First-principles data

We ran DFT-r2SCAN on TiNbSbO6 (P-1) and found that its V/N is 12 A^3/atom.

When Cu5Ge2 (R-3m) is calculated with DFT-r2SCAN, the first-neighbor distance r(Cu–Ge) is 2.42 angstrom and the shortest Cu–Cu distance is 2.51 angstrom.

When Cu4Si (I4/m) is calculated with DFT-r2SCAN, the mean atoms-in-molecules (AIM) charge on Cu is -0.01 e and the mean atoms-in-molecules (AIM) charge on Si is 0.05 e.

When Y12Ni6Sn (Im-3) is calculated with DFT-r2SCAN, the 11 component of the elastic stiffness tensor in Voigt notation is 102 GPa, the 12 component of the elastic stiffness tensor in Voigt notation is 39.6 GPa and the 44 component of the elastic stiffness tensor in Voigt notation is 26.7 GPa.

We ran DFT-r2SCAN on ScMg2Au4Zn (R-3m) and found that its mean atoms-in-molecules (AIM) charge on Sc is 1.67 e, its mean atoms-in-molecules (AIM) charge on Mg is 1.62 e, its mean atoms-in-molecules (AIM) charge on Au is -1.35 e and its mean atoms-in-molecules (AIM) charge on Zn is 0.50 e.

We ran r2SCAN+U+rVV10 on KCu4Cl7 (Pmn2_1) and found that its net spin moment is 0.2 μB per atom.

When Sr2Au3Sn4Bi (P-4m2) is calculated with DFT-r2SCAN, the width of the hyperbolic region is 0.00 eV and the mean imaginary part of the interband dielectric function from 800 to 2500 nm is 37.

We ran DFT-r2SCAN on Ca4ScIn5 (P4/mmm) and found that its unscreened plasma energy of the conduction electrons is 4.85 eV, its smallest principal Drude plasma energy ħω_p is 4.03 eV, its first (lowest) plasmon energy is 11.52 eV, its −ε1/ε2 at 633 nm is 0.36, its fraction of incident sunlight absorbed by an opaque specimen is 37 % and its luminous transmittance T_lum for a 10 nm thin film is 29 %.